Calculated properties

Task: estimate the HSE06 hybrid DFT result for the orthorhombic GaLuO3 (100) surface (8.3 Å film).
Answer: mean nearest-neighbour (NN) spacing 1.974 Å, z_max − z_min of the slab's atomic positions 7.226 Å and shortest interatomic distance 1.873 Å

Task: estimate the r2SCAN meta-GGA result for the C3Si2W (100) surface (Imm2) (4.6 Å film).
Answer: mean nearest-neighbour (NN) spacing 1.854 Å, z_max − z_min of the slab's atomic positions 3.252 Å and shortest interatomic distance 1.802 Å